SiCl<sub>3</sub> adsorbed on Si-terminated t-MoSi<sub>2</sub>(112)
functional: optB88-vdW//rev-vdW-DF2
remark: the same calculation in rev-vdW-DF2 missed its lab check; some starts fell apart, so it may be short-lived
formation energy (against HCl(g), SiH4(g) and H2(g)): -3.67 eV

PCl<sub>2</sub>⁻ + Cl dissociation channel of electron attachment to an isolated PCl<sub>3</sub> molecule
functional: ωB97M-V//ωB97X-D3(BJ)
remark: not checked against measurements
thermochemical threshold energy at 0 K: 1.70 eV

the reaction SiH2I* → SiH2* + I* on Si-terminated NiSi2(111)
functional: harmonic transition-state theory on RPBE//rev-vdW-DF2
remark: no saddle, as the path falls straight to the products
log10 of the forward rate constant in s⁻¹ (200 °C): 6.1
log10 of the forward rate constant in s⁻¹ (300 °C): 7.2
log10 of the forward rate constant in s⁻¹ (400 °C): 7.9
log10 of the backward rate constant in s⁻¹ (300 °C, per site at unit coverages): 6.7

vacant O site with 2 additional H near the a-SiO<sub>2</sub>/a-InGaZnO<sub>4</sub> interface (model #2), 5.7 Å into the amorphous SiO2 from interface 1
functional: DFT-HSE06
remark: one site in one model; the passivant doesn't stay bonded at the defect; includes a wider rearrangement of the stack; its depth differs with its charge; this method missed its lab check
transition level above valence band of amorphous InGaZnO4 (+4/0): 1.64 eV

α-cristobalite SiO<sub>2</sub>(101) surface with 4.9 single silanol groups per nm², F atom (bonded to Si of the surface) of reacted GeF4 (split into F3GeHO (with OH from the slab, with no bond to the surface) and F (on Si)), coverage 0.61 per nm²
functional: r2SCAN ΔSCF on r2SCAN+rVV10 geometries
remark: not checked against measurements; other products may be lower
core-level F 1s binding-energy shift (relative to F bonded to Ge in gaseous GeF4): -1.28 eV
initial-state part of the F 1s shift (relative to F bonded to Ge in gaseous GeF4): -0.54 eV
final-state (screening) part of the F 1s shift (relative to F bonded to Ge in gaseous GeF4): -0.74 eV

In-Ga-Zn oxide (amorphous, 1:3:2 metal atomic ratio), 22 non-hydroxyl O atoms (those within 4 Å of the defect) at an O vacancy holding two H (charge +2; as one H on metal and a hydroxyl; the missing O was bonded to 1 In, 1 Ga and 2 Zn; nearest metals Ga at 1.7 Å, Zn at 2.1 Å, Zn at 2.3 Å, In at 2.8 Å and Ga at 3.5 Å)
functional: DFT-r2SCAN
remark: not checked against measurements; a learned potential made the glass; without the cell's charged background, about 0.2 eV higher per unit of positive charge
mean initial-state O 1s binding-energy shift (relative to the same atoms without the defect): 0.18 eV

pristine α-Al<sub>2</sub>O<sub>3</sub>(0001), surface Al atom (bonded to 5 O; 1.6 Å below the adsorbate-free surface's top heavy atom) beside reacted WF6 (split into F4W (on Al and O) and 2 × F (on Al)), coverage 0.73 per nm²
functional: r2SCAN ΔSCF on r2SCAN+rVV10 geometries
remark: its lab check passed, but had no case like this; its calibration, in a metal, may not carry over; other products may be lower
core-level Al 2p3/2 binding energy (from the vacuum level of the adsorbate-free surface, calibrated to one measured line): 79.54 eV

orthorhombic Ca<sub>2</sub>Pd<sub>2</sub>Ag (space group Immm), r2SCAN structure, axes a < b < c
functional: r2SCAN+SOC + Boltzmann transport with a constant relaxation time
remark: the same calculation in r2SCAN missed its lab check on Hall coefficients for a constant mean free path
ordinary weak-field Hall coefficient at 295 K (negative if electron-like) (field along a): -2.32 ×10⁻¹⁰ m³/C
ordinary weak-field Hall coefficient at 295 K (negative if electron-like) (field along b): -4.01 ×10⁻¹⁰ m³/C
ordinary weak-field Hall coefficient at 295 K (negative if electron-like) (field along c): -1.26 ×10⁻¹⁰ m³/C
ordinary weak-field Hall coefficient at 295 K (negative if electron-like) (averaged over directions): -2.53 ×10⁻¹⁰ m³/C

gaseous TiF2Cl2, name: dichlorodifluorotitanium
functional: ωB97M-V without VV10//ωB97X-D3(BJ)
dipole moment: 0.20 D

gas-phase dissociation Mg(NEtMe)(OH)⁺ → Mg(NEtMe) + OH⁺
functional: ωB97M-V//ωB97X-D3(BJ)
remark: not checked against measurements
dissociation energy at 0 K: 10.51 eV

gas-phase dissociative ionization e⁻ + YH(vinyl)2 → YH(vinyl) + C2H3⁺ + 2 e⁻
functional: r2SCAN-D4//ωB97X-D3(BJ)
remark: not checked against measurements
thermochemical threshold energy at 0 K: 12.06 eV

a shorted capacitor of polar (Pca21) Hf0.5Zr0.5O2 (001) between Nb-ended NbN(111) electrodes, 8 cation planes thick, ordered alloy, rock-salt NbN strained to fit the film, abrupt single-domain model, polarization counted from cubic fluorite
functional: PBEsol with a finer k-mesh on r2SCAN+rVV10 geometries
remark: the same calculation in r2SCAN+rVV10 missed its lab check; an electrode reconstructed; a band edge may be pinned at the Fermi level; includes any change in the interface's bonding
change in the electron barrier on polarization switching (pointing away from the electrode minus toward it): 0.49 eV

junction of amorphous HfO<sub>2</sub> and amorphous SiO<sub>2</sub> between TiN(001) slabs with its oxygen content raised by 1.7 atoms per square nanometer, Si atom (bonded to 4 O at 1.63 to 1.67 Å; 2.3 Å from the defect's centre; 3.5 Å into the amorphous SiO2 from the electrode's outer plane) at interstitial H (2.3 Å into the amorphous SiO2 from the electrode's outer plane) in a stack
functional: r2SCAN ΔSCF
remark: atoms' shifts narrowly missed their lab check; one small model of the interface; the frozen core made Si's shifts 12% too large in test molecules
core-level Si 2p binding-energy shift (relative to the same atom without the defect): 0.90 eV

hexagonal MoP (space group P-6m2), freestanding (10-10) thin film (t = 1.12 nm), 8 atomic layers, unlike faces with the top one P-terminated, with 9.7 N atoms/nm² adsorbed in an ordered layer on the top face
functional: RPBE on rescaled r2SCAN geometries
remark: this method missed its lab check on elements' work functions
work function (mean of the top and bottom faces): 4.51 eV

the aqueous oxidation of the Ge-Ge bond of GeHF2-GeH3 (a cluster model of germanium) by peracetic acid, 3 further explicit waters, etchant at 1 mol/L, multistep oxidation
functional: PBE0-D3(BJ)/SMD//B3LYP-D4
remark: this method missed its lab check
Gibbs energy of the reactant complex relative to the separated reactants (25 °C): 23.1 kJ/mol
Gibbs energy of the intermediate relative to the separated reactants (adduct, 25 °C): 44.1 kJ/mol
Gibbs energy of the second transition state relative to the separated reactants (2 Ge-O bonds form, Ge-Ge breaks and O-O breaks, 25 °C): 96.9 kJ/mol
Gibbs energy of the product complex relative to the separated reactants (25 °C): -344.6 kJ/mol

the reaction CH2CH* + O* → C2H2* + OH* on Pt(111)
functional: harmonic transition-state theory on r2SCAN+rVV10//rev-vdW-DF2
remark: the same calculation in rev-vdW-DF2 missed its lab check on barriers
log10 of the forward rate constant in s⁻¹ (200 °C, per site at unit coverages): 0.1
log10 of the forward rate constant in s⁻¹ (300 °C, per site at unit coverages): 2.5
log10 of the forward rate constant in s⁻¹ (400 °C, per site at unit coverages): 4.1
log10 of the backward rate constant in s⁻¹ (300 °C, per site at unit coverages): 2.0